Calculated properties

## Pt6GeSi2 (space group P31m, no. 157), 6 GPa
DFT (PBEsol) results
a-axis length: 6.570 Å
unit-cell parameter c: 3.451 Å
calculated density: 16.72 g cm⁻³
average distance from each atom to its closest neighbor: 2.425 Å
minimum distance from Pt to its nearest neighbors: 2.353 Å
longest Pt–X distance (X = first-shell neighbor): 2.850 Å

## MoO2, sheet
DFT (PBEsol) results
a-axis length: 2.795 Å
average distance from each atom to its closest neighbor: 2.021 Å
vertical distance between the top and bottom atoms: 2.434 Å
minimum distance from O to its nearest neighbors: 2.021 Å
longest O–X distance (X = first-shell neighbor): 2.021 Å

## CoNi2Si6 (space group Immm, no. 71), +1% [100] uniaxial strain
DFT (PBEsol) results
a-axis length: 3.817 Å
unit-cell edge length b: 5.316 Å
unit-cell parameter c: 11.32 Å
calculated density: 4.983 g cm⁻³
average distance from each atom to its closest neighbor: 2.303 Å
minimum distance from Si to its nearest neighbors: 2.294 Å

## V3C2F (space group P-4m2, no. 115), (001) in-plane biaxial strain of +2.4%
DFT (PBE) results
a-axis length: 2.844 Å
unit-cell parameter c: 7.942 Å
calculated density: 5.063 g cm⁻³
average distance from each atom to its closest neighbor: 2.118 Å
minimum distance from V to its nearest neighbors: 2.058 Å
longest V–X distance (X = first-shell neighbor): 2.233 Å

## NbSi7C8 (space group P3m1, no. 156), (0001) in-plane biaxial strain of -1.5%
DFT (PBEsol) results
a-axis length: 3.057 Å
unit-cell parameter c: 20.78 Å
calculated density: 3.808 g cm⁻³
average distance from each atom to its closest neighbor: 1.882 Å
minimum distance from Si to its nearest neighbors: 1.867 Å
longest Si–X distance (X = first-shell neighbor): 1.905 Å

## Al2GaP2As (space group P3m1, no. 156)
DFT (PBE) results
a-axis length: 3.947 Å
unit-cell parameter c: 9.667 Å
calculated density: 3.317 g cm⁻³
average distance from each atom to its closest neighbor: 2.401 Å
minimum distance from P to its nearest neighbors: 2.388 Å
longest P–X distance (X = first-shell neighbor): 2.404 Å

## TiGeSi (space group Fdd2, no. 43), 3 GPa
DFT (PBE) results
a-axis length: 4.896 Å
unit-cell edge length b: 8.648 Å
unit-cell parameter c: 8.390 Å
calculated density: 5.556 g cm⁻³
average distance from each atom to its closest neighbor: 2.577 Å
minimum distance from Ti to its nearest neighbors: 2.578 Å

## cubic GeTe
DFT (PBEsol) results
a-axis length: 5.902 Å
calculated density: 6.468 g cm⁻³
average distance from each atom to its closest neighbor: 2.951 Å
lab value: a = 6.02 Å (cubic), density 6.14 g/cm³ (halite)

## Sc2Co3Pd3 (space group P6_3/mmc, no. 194)
DFT (PBE) results
a-axis length: 5.499 Å
unit-cell parameter c: 9.008 Å

## Co12Ni10InSi6 (space group F-43m, no. 216)
DFT (PBE) results
a-axis length: 11.13 Å

## TaWSe4, atomically thin sheet, +4.8% uniaxial strain along the shortest lattice vector
DFT (PBE) results
a-axis length: 3.566 Å
unit-cell edge length b: 5.822 Å
average distance from each atom to its closest neighbor: 2.569 Å
vertical distance between the top and bottom atoms: 3.351 Å
minimum distance from Ta to its nearest neighbors: 2.603 Å
longest Ta–X distance (X = first-shell neighbor): 2.612 Å

## CdCu2O3 (space group P3m1), -1.6% biaxial strain in the (0001) plane
DFT (PBEsol) results
a-axis length: 3.217 Å
unit-cell parameter c: 16.57 Å
calculated density: 6.431 g cm⁻³
average distance from each atom to its closest neighbor: 1.982 Å
minimum distance from O to its nearest neighbors: 1.899 Å
longest O–X distance (X = first-shell neighbor): 2.187 Å